Hg_Si in zincblende SiGe in F-43m, cubic (an ordered alloy, charge +1, spin 3/2, about Td symmetry, nucleus: Hg with 4 Ge at 2.59 to 2.60 Å, part of the defect and with the most spin) was studied in HSE06 (remark: the ground state is unsure; probably depends on the cell's size; sensitive to the k-mesh; the isotropic part lacks core polarization), where its isotropic ¹⁹⁹Hg hyperfine coupling a equals -484 MHz and its axial ¹⁹⁹Hg hyperfine coupling b (A∥ = a + 2b) equals 0.00 MHz.